{"compound": "α-cristobalite SiO2(101) with 4.9 single silanols per nm²", "system": "N atom (in C4H13MoN2; bonded to 2 C and Mo; N-C 1.46 Å, N-Mo 1.90 Å) of the adsorbed product of the step O-Mo(NMe2)3* → O-MoH(NMe2)2* + MeN=CH2 (earlier: Mo(NMe2)4 binds at O-H and loses NMe2 as HNMe2), coverage 0.61 per nm²", "method": "r²SCAN+rVV10", "remark": "not fully relaxed in its magnetic state; the product may have lower forms", "height relative to the topmost heavy atom of the surface before adsorption [Å]": 1.8}
{"compound": "gas-phase dissociative ionization e⁻ + SiMe3 → SiMe2 + CH3⁺ + 2 e⁻", "method": "PBE0-D3(BJ)//ωB97X-D3(BJ)", "remark": "not checked against measurements", "0 K thermochemical limit for the reaction [eV]": 12.83}
{"compound": "Sn single atom on freestanding graphene with a one-hexagon pore whose 6 edge atoms are singly passivated by H", "system": "initial adsorption site, periodic layer of 72 atoms per supercell", "method": "r²SCAN+rVV10", "work function of the face carrying the atom [eV]": 4.02}
{"compound": "Hf0.5Zr0.5O2 (Pca2₁)", "system": "(001) film, equibiaxial strain +1%, one SQS realization (Hf16Zr16O64), lowest unconstrained path found for polarization switching in 32 f.u.", "method": "r2SCAN", "remark": "not checked against measurements; the path passes a structure below both polar states; the saddle is unconfirmed", "barrier height for polarization switching [meV per formula unit]": 17.9}
{"compound": "gaseous CoCl2(py)", "system": "name: dichloro(pyridine)cobalt", "method": "ωB97M-V without VV10//ωB97X-D3(BJ)", "dipole moment [D]": 8.06}
{"compound": "polar orthorhombic (Pca21) HfO2 with Y on 12.5% of the cation sites and compensating vacancies on 3.12% of the O sites, with the dopants filling adjacent cation planes in turn, normal to the polar phase's c axis", "system": "stress-free, Hf28Y4O62 cell, single domain, axis 1 the long one and 3 along the polarization as counted from fluorite", "method": "LDA", "remark": "not checked against measurements; a more distorted form of the stress-free polar phase is lower", "piezoelectric coefficient d33 [pm/V]": -2.4, "piezoelectric coefficient d31 [pm/V]": -0.6, "piezoelectric coefficient d32 [pm/V]": -1.4, "piezoelectric coefficient d15 [pm/V]": 0.3, "piezoelectric coefficient d24 [pm/V]": 7.7, "substrate-clamped piezoelectric response d33,f along c [pm/V]": -3.08}
{"compound": "the aqueous cleavage of the Hf-O bond of Hf(OH)3-OHf(OH)3 (a cluster model of HfO2) by water (helped by NH3)", "system": "3 further explicit waters, etchant at 1 mol/L, hydrolysis", "method": "LC-ωPBE-D3(BJ)/SMD//B3LYP-D4", "remark": "this method missed its lab check; the metal has fewer neighbors than in many solids, so may react far more easily than its film; the metal may hold too few waters; ωB97M-V's barriers on metals are below measured ones; forms with a further bridge, which can be much lower, were left out", "activation free energy at 25 °C (largest rise from the reactants or any earlier minimum) [kJ mol⁻¹]": 58.8, "base-10 logarithm of the per-bond Eyring rate in s⁻¹ at 25 °C and an etchant concentration of 1 mol L⁻¹": 2.5}
{"compound": "bixbyite In2O3", "system": "point defect Ti_{In}, charge +1, on the In site with 6 O at 2.13 to 2.23 Å, atom: In with 6 O at 2.16 to 2.28 Å, 3.4 Å from the defect", "method": "HSE06 ΔSCF on r²SCAN geometries", "remark": "such values missed their lab check, which had only other elements", "In 3d core-level shift relative to the same site in the perfect crystal [eV]": 0.42, "In 3d XPS chemical shift vs. the mean of all indium sites in the defect-free crystal [eV]": 0.37}
{"compound": "SiF4* on Si-terminated t-WSi2(112)", "method": "optB88-vdW//rev-vdW-DF2", "remark": "the same calculation in rev-vdW-DF2 missed its lab check on binding energies", "adsorption free energy in the harmonic approximation at 200 °C and 10 Pa [eV]": 0.79, "adsorption free energy in the harmonic approximation at 300 °C and 10 Pa [eV]": 1.00, "adsorption free energy in the harmonic approximation at 400 °C and 10 Pa [eV]": 1.20}
{"compound": "pristine (0001) facet of β-phase Si3N4", "system": "surface Si atom (bonded to 3 N, and to O of the adsorbate; 0.2 Å below the adsorbate-free surface's top heavy atom) beside intact adsorbed CO, coverage = 0.67/nm2", "method": "r²SCAN ΔSCF on r²SCAN+rVV10 geometries", "remark": "its lab check passed, but had no case like this; the surface is metastable, as it has a lower form", "Si 2p3/2 BE (vs. E_vac of the adsorbate-free surface, one-point calibration to experiment) [eV]": 108.61, "Si 2p3/2 CLS relative to the substrate component [eV]": 1.80, "initial-state contribution to the substrate-referenced silicon 2p3/2 binding-energy shift [eV]": 1.86, "ΔBE_final(Si 2p3/2) vs. substrate peak [eV]": -0.06}
{"compound": "the reaction SiClF* → SiCl* + F* on Si-terminated C54-TiSi2(111) precovered with 17.6 Si per nm²", "system": "1.36 nm² cell", "method": "r²SCAN+rVV10//rev-vdW-DF2", "remark": "the same calculation in rev-vdW-DF2 missed its lab check on clean surfaces' barriers; the surface itself rearranges; the layer rearranges into a lower form than its reference; an adsorbed state may be short-lived; the layer has a lower arrangement that the search missed; the search may have missed a lower arrangement of the layer", "ETS − E(separately adsorbed products) [eV]": 0.85}
{"compound": "pseudomorphic Al0.25Ga0.75N on GaN(0001)", "system": "Al atom (bonded to 3 N at 1.88 to 1.89 Å; 1.9 Å from the defect's centre; 1.0 Å into the Al0.25Ga0.75N from the interface at the N face (000-1) of GaN) at an N vacancy (charge 0; spin moment 1 μB; 0.9 Å into the GaN from the interface at the N face (000-1) of GaN) in a stack", "method": "PBEsol ΔSCF on HSE06 geometries", "remark": "atoms' shifts narrowly missed their lab check; one small model of the interface; the alloy is an ordered stand-in; the mean of any spin-split line; includes a move of the unpaired electrons, which photoemission may not show; the frozen core made Al's shifts 12% off in test molecules", "Al 2p CLS vs. the same atom with the defect absent [eV]": 0.09}
{"compound": "amorphous-phase Ga2O3", "system": "H atom (neighbours Ga at 1.56 Å (which has 3 O), Ga at 1.92 Å (4 O); nearest O at 2.20 and 2.56 Å) at an O vacancy holding two H (charge +2; as one H on metal and a hydroxyl; the missing O was bonded to 4 Ga; nearest metals Ga at 1.8 Å, Ga at 2.1 Å, Ga at 2.2 Å, Ga at 2.4 Å and Ga at 3.3 Å)", "method": "LAK on r²SCAN geometries", "remark": "such values missed their lab check, which had only other elements; a learned potential made the glass", "²H quadrupole coupling C_Q (eQV_zz/h) [MHz]": 0.086, "quadrupole asymmetry parameter η": 0.33}
{"compound": "4H-SiC", "system": "point defect Sb_{C}, polytype 4H, site C_h, q = +1, carrier scattering excluded, direction-averaged", "method": "PBEsol (partly with r²SCAN force constants) + T-matrix and Boltzmann transport", "remark": "the same calculation in r2SCAN missed its lab check on dopants that give free carriers; the defect's scattering is probably a little low; from a small supercell, whose images affect the defect strongly", "defect concentration nd that lowers κL by 10% at 300 K [per cm³]": 9.1e+17, "defect concentration nd that lowers κL by 50% at 300 K [per cm³]": 3.2e+19}
{"compound": "Cu on Hf's site in amorphous Hf41Si11N48", "system": "mean over sites", "method": "PBEsol on r²SCAN geometries", "remark": "not checked against measurements; a learned potential made the glass; some hops differ from the host atom's; sites were chosen for an easy hop of the host's atom", "defect-pair binding energy with a neighbouring V_Hf (positive: attractive, negative: repulsive) [eV]": -0.63, "difference in vacancy-mediated diffusion activation energy from Hf self-diffusion, taken as barrier difference less vacancy binding energy [eV]": -0.49}
{"compound": "low-density amorphous InGaZnO4 (4.75 g/cm³) containing one interstitial N2 molecule", "system": "εF at the CBM, chemical potential taken from N2 gas", "method": "DD-PBE0", "remark": "a learned potential made the glass; not checked against measurements; without dispersion", "s.d. of the q = 0 defect formation energy (DFE) among sites next to voids [eV]": 0.05}
{"compound": "Rh(cod)Cp adsorbed on Rh(211)", "system": "cod: 1,5-cyclooctadiene", "method": "rev-vdW-DF2", "remark": "this method missed its lab check on binding energies", "adsorption free energy in the harmonic approximation at 200 °C and 10 Pa [eV]": -1.80, "adsorption free energy in the harmonic approximation at 300 °C and 10 Pa [eV]": -1.50, "adsorption free energy in the harmonic approximation at 400 °C and 10 Pa [eV]": -1.19}
{"compound": "a free-standing (101) film of 8 cation layers cut from polar orthorhombic (Pca21) HfO2", "system": "polar axis c, with 3 NH3 taken up on each face per 36 Å² cell", "method": "PBEsol on r²SCAN+rVV10 geometries", "remark": "not checked against measurements; it may have no barrier to the lower form; some molecules are loosely bound and turn easily; sensitive to the arrangement of H; only metastable", "vacuum-level shift on going from the negatively to the positively polarised face [eV]": -2.29}
{"compound": "wurtzite Al0.75Sc0.25N with Mg on 2.08% of the cation sites and Si on 2.08% of the cation sites", "system": "stress-free, one quasi-random Al34Sc12SiMgN48 cell", "method": "LDA", "remark": "not checked against measurements", "a-axis length [Å]": 3.201, "c [Å]": 4.953}
{"compound": "wz-Ga0.75Sc0.25N with a cation-site In concentration of 8.33%", "system": "cell and ions relaxed to zero stress, one Ga32Sc12In4N48 SQS cell, single ferroelectric domain", "method": "r2SCAN", "remark": "not checked against measurements", "33 component of the piezoelectric stress tensor e [C m⁻²]": 1.44, "31 component of the piezoelectric stress tensor e [C m⁻²]": -0.49, "15 component of the piezoelectric stress tensor e [C m⁻²]": -0.27, "e31,f piezoelectric coefficient of a substrate-clamped film [C m⁻²]": -1.14}
{"compound": "isolated neutral La–Os atom pair", "system": "lowest-energy spin-unrestricted solution found", "method": "scalar-relativistic r²SCAN", "N↑ − N↓ at 0.9 Å separation": 1, "N↑ − N↓ at 1 Å separation": 1, "N↑ − N↓ at 1.1 Å separation": 1, "N↑ − N↓ at 1.2 Å separation": 1, "N↑ − N↓ at 1.3 Å separation": 1, "N↑ − N↓ at 1.4 Å separation": 1}
{"compound": "polar orthorhombic (Pca2_1) HfO2, La on 6.25% of cation sites, Si on 3.12% of cation sites, compensating O vacancies on 1.56% of O sites", "system": "zero external stress, random alloy modelled by one Hf29La2SiO63 SQS", "method": "HSE06", "remark": "not checked against measurements; a more distorted form of the stress-free polar phase is lower", "Hill bulk modulus, BH [GPa]": 195, "GH [GPa]": 95}
{"compound": "gas-phase reaction BiH2(nPr) → BiH + C3H8", "method": "ωB97M(2)//PBE0-D3(BJ)", "remark": "not checked against measurements; spin-orbit coupling is treated only roughly", "reaction enthalpy at 298 K [kJ mol⁻¹]": -21.9}
{"compound": "Ta at the (10-11)[1-210] symmetric tilt grain boundary of hcp Ru", "system": "solute coverage of one atom per 0.66 nm²", "method": "RPBE", "remark": "only its sign in r2SCAN was checked against measurements", "change in Griffith work of interfacial separation per solute atom (Rice-Wang, negative if embrittling), solute at the energetically preferred site on either fracture surface [eV]": 0.05}